Simulation summary

According to RPA@PBEsol, FeMnPdPt [I-4m2, no. 119] (remark: doubtful: it includes the strain energy of another functional's geometry) has a formation energy per atom of -0.38 eV per atom.

At the SCAN level, Bi4SiTe7 [P-3m1, no. 164] (remark: doubtful: it includes the strain energy of another functional's geometry) shows a formation energy per atom of -0.07 eV per atom.

At the r2SCAN level, Au2Hg2Y2Zn [P-1, no. 2] (P-1-type order, 25% pairs of dissimilar atoms) shows a formation energy per atom of -0.60 eV per atom.

At the PBEsol level, Pb2HgSeTe2 [Imm2] shows a formation energy per atom of -0.27 eV per atom.